Calculated properties

compound & case & theory & remark & alloy formation energy referenced to the corresponding PtS2 and PtSe2 sheets [meV per atom] \\
\hline
ordered PtSe1.5S0.5 & two-dimensional (2D) nanosheet & DFT (PBEsol) & doubtful: the cell and its end members may not have kept one structure & 3.203 \\